Simulation summary

MgLu2SiO6 (R-3, no. 148) by HSE06+BSE → index of refraction n at a wavelength of 589 nm accounting for electron-hole attraction 2.058
WMoRh2 (P4/mmm) by r²SCAN → heat of formation -0.17 eV atom⁻¹
Mg2YPt2 (I4/mmm, no. 139) by MS0 → D(E) averaged from about 0.2 eV below to about 0.2 eV above E_F 0.476 states/eV per atom
Cu2Ag (P4/nmm, no. 129) by HSE (remark: doubtful: the cell is unstable against strain in DFT) → elastic tensor component C11 85.67 GPa, elastic tensor component C12 115.3 GPa, elastic tensor component C13 88.34 GPa, elastic tensor component C33 131.9 GPa, elastic tensor component C44 -20.89 GPa
CaTi2S5 (C2, no. 5) by HSE → heat of formation -1.49 eV atom⁻¹
ZrSi3CGe3 (Amm2, no. 38) by GGA-PBEsol (remark: doubtful) → D(E) averaged from about 0.2 eV below to about 0.2 eV above E_F 0.384 states/eV per atom
AsSBr (P-1, no. 2), at 2 GPa by rVV10 → volume 24.3 Å3/atom
ordered Mg0.25Cd0.25Hg0.5S (P3m1, no. 156) by PET-OMAD-S+D3(BJ) (machine-learned potential) → bulk elastic modulus 62 GPa
FeNi2Te4 (C2/m, no. 12), at 5 GPa by r²SCAN → volume 19.0 Å3/atom
Ti2CoAl3 (R-3m, no. 166), at 4 GPa by PBEsol+DMFT → calculated band gap 0.00 eV
Ba2Cd2Au4ZnCu (C222, no. 21) by r²SCAN (remark: without LO-TO splitting) → highest Γ-point phonon frequency 139 cm-1
Y2NiZn (Amm2, no. 38) by r²SCAN+rVV10 → heat of formation -0.35 eV atom⁻¹
ordered Ga0.5Al0.5BP2 (Pm, no. 6), -0.8% biaxial strain in the (100) plane by HSE → lattice parameter a 6.101 Å, b-axis lattice constant 3.493 Å, c 6.203 Å, mass per unit volume 3.211 g/cm³, mean NN distance 2.066 Å, shortest P–neighbor distance in the first coordination shell 1.956 Å
YAlPAs (P3m1, no. 156) by GGA-PBEsol → mean electronic dielectric constant ε_∞ 9.393, polarization-averaged long-wavelength refractive index 3.065
CsCl (P63/mmc, no. 194) by GGA-PBEsol → mean electronic dielectric constant ε_∞ 2.519, polarization-averaged long-wavelength refractive index 1.587, birefringence (n_e − n_o) 0.029 [expt.: CsCl (Pm-3m): electronic permittivity = 2.62; CsCl (cubic, Pm-3m): refractive index = 1.64 (single crystal, at 589 nm, 298 K)]
TbMnCoSi2 (I-4m2, no. 119) by r²SCAN → volume 15.4 Å3/atom
LuNiGa (P-6m2, no. 187) by AM05 → D(E) averaged from about 0.2 eV below to about 0.2 eV above E_F 0.727 states/eV per atom, avg. Fermi velocity v_F 4.294 10⁵ m/s
ordered Rb0.5Na0.5ZnAs (P-3m1, no. 164) by r²SCAN+D4 (remark: doubtful: it includes the strain energy of another functional's geometry) → heat of formation -0.54 eV atom⁻¹
Zn3N2 (P-3m1) by GGA-PBEsol → D(E) averaged from about 0.2 eV below to about 0.2 eV above E_F 0.035 states/eV per atom
Fr4ZnAs2 (R-3m, no. 166) by GGA-PBEsol → heat of formation -0.36 eV atom⁻¹
Sr2MnPbTe4 (P2/m, no. 10) by r²SCAN → volume 33.9 Å3/atom
Ti3C2As (P63/mmc, no. 194) by r²SCAN → electron-phonon resistivity at 300 K 50.1 micro-ohm cm
MgCN2 (R-3m, no. 166), -2.4% uniaxial strain along [11-20] by PET-MAD-S 1.6 (machine-learned potential) → strain energy per atom 2.617 meV atom⁻¹, uniaxial stress (tension positive) -3.259 GPa
TaNb2Mo5 (I4/mmm), on the lattice of TaW2Mo5 by GGA-PBEsol → D(E) averaged from about 0.2 eV below to about 0.2 eV above E_F 0.502 states/eV per atom